Formula	Symmetry	System	lab value	Method	Result
orthorhombic La3As2Cl	Immm	(011) face	-	r²SCAN	γ_surf 0.74 J/m²
hexagonal Hf4SiN3	P6_3/mmc	-	-	r²SCAN	calculated band gap 0.00 eV
CaFeSi2O6	C2/c	-	density = 3.55 g/cm³ (hedenbergite (monoclinic pyroxene))	r²SCAN	crystallographic density D_x 3.67 g/cm^3; energy above the convex hull of competing phases 29 meV atom⁻¹; E_coh per atom 6.12 eV/atom
monoclinic hafnium trisulphide (HfS3)	P2_1/m	-	optical gap = 2.8 eV (ZrSe3 type, optical absorption)	r2SCAN+rVV10	calculated band gap 1.42 eV
tetragonal strontium gallium tantalate (Sr2GaTaO6)	I4/m	-	-	r2SCANh	E_form -3.06 eV/atom
Ba2GdCu3O6	P4/mmm	-	-	r2SCAN+U	crystallographic density D_x 6.70 g/cm^3; energy above the convex hull of competing phases -15 meV atom⁻¹
rhombohedral PdTi3Se6	R-3	-	-	r2SCAN+rVV10	modulus of elasticity in shear 35 GPa; Young's modulus 88 GPa
orthorhombic Y3ScS6	Pnnm	-	-	r²SCAN	incompressibility 85 GPa